Task: estimate the r2SCAN result for InGa2P2As in I-4m2 (at a pressure of 1 GPa).
Answer: average volume per atom 22.5 Å³ per atom